Computed values

compound	case	theory	remark	result
atomic Al adsorbed on Al-terminated Al3Ti(110) precovered with 17.1 Al per nm²	periodic surface cell of 1.4 square nanometres	rev-vdW-DF2	this method missed its lab check on clean surfaces; the surface itself rearranges; the layer rearranges into a higher form than its reference, and a lower one may exist	formation energy with solid elemental Al as reference 0.24 eV; E_ads − E_ads(clean surface), positive if weaker 0.21 eV
Si vacancy near the relaxed Si₀.₇₅Ge₀.₂₅(001)/SiO₂ interface	interface 1, 7.9 Å into the Si₀.₇₅Ge₀.₂₅ layer, first shell 1 Ge + 3 Si, EF at the VBM (Si₀.₇₅Ge₀.₂₅), μ_Si from elemental Si	HISS	one site in one model; not checked against measurements	formation energy of the defect with charge q = +2 4.45 eV; formation energy of the defect with charge q = +1 4.25 eV; formation energy of the defect with charge q = 0 4.52 eV; formation energy of the defect with charge q = -2 6.16 eV
adsorbed O atom on Ir(100)	-	optB88-vdW//rev-vdW-DF2	the same calculation in rev-vdW-DF2 missed its lab check	formation energy relative to H₂O(g) and H₂(g) 0.24 eV
CH₃N(CH₃)CH₂C(CH₂)O adsorbed on the NiSi (010) facet terminated by nickel and silicon (b axis shortest, c axis longest)	-	RPBE//rev-vdW-DF2	the same calculation in rev-vdW-DF2 missed its lab check	E_f (vs. CH₄(g), H₂O(g), NH₃(g), H₂(g)) 6.19 eV